Within HISS, a regular Al-O bond near the interface of Al2O3 on Al0.25Ga0.75N(0001) (1.6 Å into the amorphous Al2O3 from interface 1, the Ga face, (0001), of Al0.25Ga0.75N against Al2O3, total charge 0, reaction: among the atoms of Al-O + HF, a step that breaks O-Al, Al-F, O-H and Al-F and forms O-H, O-Al, Al-F and Al-F) (remark: one path at one site in one model; not checked against measurements) is found to have an energy of the initial state relative to the neutral site alone and HF in the gas of -1.00 eV and an energy of the final state relative to the neutral site alone and HF in the gas of 1.08 eV.

MoCl5 adsorbed on a full inhibitor layer of diethyl disulfide (bound by Et2S2 → 2 C2H5S*; 2.6 per nm²) on clean molybdenum (110) surface (in-plane cell area 1.54 nm²) was studied in r²SCAN+rVV10 (remark: the adsorbed precursor is ionized, so this holds only at about one per cell), where its shortest distance from the molecule's Cl to an inhibitor's H equals 2.47 Å, its height of the precursor's Mo above the undisturbed layer's top heavy atom equals 1.4 Å and its net Bader charge of the adsorbed molecule equals -0.89 e.

Within r²SCAN-D4//ωB97X-D3(BJ), the process GaHI2(g) + e⁻ → GaI2(g) + H⁺(g) + 2e⁻ (remark: not checked against measurements) is found to have a thermochemical threshold energy at 0 K of 16.53 eV.

Ba-doped m-Hf0.5Zr0.5O2 (P21/c), 3.12 cat% Ba, with 1.56% compensating O vacancies (film constrained in plane to the (001) net of the polar phase, biaxially strained by -2%, own lowest-energy orientation, alloy modeled by one Zr16Hf15BaO63 SQS) was studied in r²SCAN+rVV10, where its mean Bader charge of Ba equals 1.53 e, its mean Bader charge of Hf equals 2.71 e, its mean Bader charge of Zr equals 2.67 e and its mean Bader charge of O equals -1.35 e.